Zn₂Mg₂TeS₃ in No. 8
functional: SevenNet-0 (machine-learned potential)
bulk elastic modulus: 52 GPa

strontium silver selenide (Sr₂Ag₂Se₃) in No. 12
functional: HSE06 hybrid DFT
volumetric mass density: 5.726 g/cm^3
average nearest-neighbor distance: 2.824 Å
lattice parameter a: 15.81 Å
b: 4.284 Å
lattice parameter c: 12.59 Å
lattice angle β of the conventional cell: 121.3 °

barium silver titanium fluoride (BaAg₂TiF₈) in No. 10, at 4 GPa
functional: HISS
computed min. direct gap: 4.329 eV

AgLiTeBr₆ in No. 146
functional: r2SCAN+rVV10
remark: doubtful
conduction-band effective mass: 2.85 m₀

Zn₂Mg₂STe₃ in No. 25
functional: DFT (PBEsol)
cell volume per atom: 27.9 A^3/atom

In7PAs6 in R3m
functional: HISS+SOC
cell volume per atom: 27.4 A^3/atom

cesium barium bismuth antimonide (Cs₂Ba₂BiSb) in No. 115
functional: PBE0
computed min. direct gap: 1.788 eV
polycrystalline shear modulus in the Voigt-Reuss-Hill approximation: 5.99 GPa
E_VRH: 16.07 GPa
C11: 24.27 GPa
C12: 15.71 GPa
C13: 10.40 GPa

barium rhodium silicide (BaRhSi₃) in No. 42
functional: DFT-LDA
electronic DOS in a window of about ±0.4 eV centered on the Fermi energy: 0.423 states/eV per atom

Ir-Pt-Pd compound IrPt₂Pd in No. 123, on the lattice of CoPt2Pd
functional: r2SCAN+rVV10
remark: doubtful
electronic DOS in a window of about ±0.2 eV centered on the Fermi energy: 1.541 states/eV per atom

cesium yttrium sulfide (CsYS₂) in No. 166
functional: SevenNet-0+D3(BJ) (machine-learned potential)
remark: without LO-TO splitting
highest phonon wavenumber at q = 0 (without LO–TO splitting): 264 cm^-1

zinc aluminum oxide (Zn₂Al₂O₅) in No. 46
functional: DFT (PBEsol)
remark: doubtful
direction-averaged hole mass m_h (harmonic mean): 1.815 m₀

Nb-Pd-Zn compound NbPd₃Zn₂ in No. 123
functional: DFT (PBEsol)
bulk resistivity × MFP, basal plane: 10.67 10⁻¹⁶ Ω m²
ρ_0λ along c: 13.92 10⁻¹⁶ Ω m²
polycrystalline Poisson's ratio ν (Hill average): 0.324
aggregate compressional wave velocity V_P: 5.177 km s⁻¹
polycrystalline transverse sound velocity: 2.640 km s⁻¹
Debye temperature from elastic constants: 362.2 K